formula & symmetry & case & method & remark & result \\
\hline
TiNb2 intermetallic & I4/mmm & (0 0 1) face, 9.6 Å thick film & DFT (PBEsol) & - & electron work function 3.84 eV \\
iron aluminum silicide Fe3Al2Si & P6_3/mmc & (10-10) face, 12.4 Å thick film & DFT (r2SCAN) & - & mean nearest-neighbour distance 2.442 Å; height difference between the highest and lowest nuclei in the film 11.17 Å; smallest interatomic separation 2.280 Å \\
CaRhSb2 & R3m & - & DFT (r2SCAN) & - & enthalpy of formation -0.72 eV per atom \\
Nb2GaC & R3m & - & MS-PBEl & - & near-Fermi-level density of states (DOS, window half-width ≈ 0.4 eV) 0.355 states/eV per atom \\
zirconium oxide Zr3O & P6_322 & (11-20) face, 11.2 Å thick film & DFT (r2SCAN) & - & near-Fermi-level density of states (DOS, window half-width ≈ 0.2 eV) 0.780 states/eV per atom \\
cesium silver phosphide Cs3Ag3P2 & R-3m & Cd atom occupying an Ag lattice site (Cd_Ag), site fraction 1/12 & PET-OMat-S (machine-learned potential) & - & ΔE_sub 0.32 eV \\
A15 trimolybdenum silicide & - & Sb atom occupying a Si lattice site (Sb_Si), site fraction 1/8 & PET-MAD-S 1.6 (machine-learned potential) & - & ΔE_sub 1.61 eV \\
tungsten ruthenium germanide WRu3Ge4 & R3 & neutral antisite Ru on the W sublattice (Ru_W), periodic cell with 32 atoms & r2SCAN+SOC & - & near-Fermi-level density of states (DOS, window half-width ≈ 0.4 eV) 0.568 states/eV per atom \\
Rb2VCl5Br & I4mm & neutral vanadium interstitial, 36-atom cell, chemical potentials of the pure elements & vdW-DF-cx & doubtful: it includes the strain energy of another functional's geometry & E_form -1.04 eV \\
CaYIn6 intermetallic & P4/mmm & La atom occupying an Y lattice site (La_Y), site fraction 1/4 & DFT (r2SCAN) & - & near-Fermi-level density of states (DOS, window half-width ≈ 0.4 eV) 0.447 states/eV per atom \\
Pt4CuAl3 intermetallic & Fmmm & (1 0 0) face, 4.0 Å thick film & DFT (r2SCAN) & - & mean nearest-neighbour distance 2.527 Å; height difference between the highest and lowest nuclei in the film 2.277 Å; smallest interatomic separation 2.497 Å \\
lanthanum iridium telluride La6IrTe2 & P-62m & - & vdW-DF2 & - & cell volume per atom 34.4 Å³ per atom \\